First-principles data

PBE predicts that TiSi (space group Cmmm) (-2.4% biaxial strain in the (100) plane) has a density of states within about 0.2 eV of the Fermi level of 0.551 states/eV per atom and a mean in-plane stress, positive in tension of -4.396 GPa. AM05 predicts that Sb3Se2 (space group P-421m) has a density of states within about 0.2 eV of the Fermi level of 0.365 states/eV per atom. WC predicts that Cu3Al (space group P-3m1) (at 2 GPa) has a density of states within about 0.2 eV of the Fermi level of 0.267 states/eV per atom and a mean Fermi velocity of 8.103 10⁵ m/s. WC gives ScZnGe (space group P-62m) a density of states within about 0.2 eV of the Fermi level of 0.781 states/eV per atom. r2SCAN+SOC predicts that an atomically thin sheet of ZrSnTe4 has a density of states within about 0.2 eV of the Fermi level of 0.291 states/eV per atom and a mean in-plane Young's modulus of the sheet of 34.62 N/m. r²SCAN predicts that ordered NiSi0.25Ge0.75 (space group Pm) has a density of states within about 0.2 eV of the Fermi level of 0.253 states/eV per atom. PBEsol predicts that Ag3In4Bi (space group Pm) has a density of states within about 0.2 eV of the Fermi level of 0.363 states/eV per atom. LDA predicts that TiIrRu2Si4 (space group Pm) has a density of states within about 0.2 eV of the Fermi level of 0.421 states/eV per atom. LDA gives Pb2TiTaO6 (space group P4/mmm) (-0.8% uniaxial strain along [110]) a density of states within about 0.2 eV of the Fermi level of 0.269 states/eV per atom, an energy relative to the unstrained cell of 0.350 meV/atom and a uniaxial stress, positive in tension of -1.343 GPa. PBEsol predicts that La3Sc3Zn2C2 (space group P-4m2) has a density of states within about 0.2 eV of the Fermi level of 0.877 states/eV per atom. r²SCAN gives WPtS2Se2 (space group C2/m) a density of states within about 0.2 eV of the Fermi level of 0.451 states/eV per atom. Experimentally, CoPt (CuAuI type, P4/mmm) has an ordered moment of 1.6 μB (for Co, ordered). LDA predicts that CoPt (space group Pm-3m) has a density of states within about 0.2 eV of the Fermi level of 1.897 states/eV per atom, a mean Fermi velocity of 2.306 10⁵ m/s, a spin polarisation near the Fermi level of -65.05 % and a largest spin moment on one atom of 1.684 μB. PBEsol predicts that LiMoC2 (space group R-3m) has a density of states within about 0.2 eV of the Fermi level of 0.366 states/eV per atom and a mean Fermi velocity of 4.446 10⁵ m/s. r²SCAN gives Y2RhZn (space group P4/mmm) (+3% biaxial strain in the (001) plane) (remark: doubtful) a density of states within about 0.2 eV of the Fermi level of 0.679 states/eV per atom and a mean Fermi velocity of 5.098 10⁵ m/s. PBE predicts that CoNi3Ag2Sn2 (space group Pm) has a density of states within about 0.2 eV of the Fermi level of 0.793 states/eV per atom, a spin polarisation near the Fermi level of -35.85 % and a largest spin moment on one atom of 1.383 μB. PBE gives Sr2MgReO6 (space group Fm-3m) (+1.2% shear strain between [001] and [110]) a density of states within about 0.2 eV of the Fermi level of 0.368 states/eV per atom, a spin polarisation near the Fermi level of 75.78 %, a largest spin moment on one atom of 0.734 μB, an energy relative to the unstrained cell of 0.436 meV/atom and a shear stress of 0.929 GPa.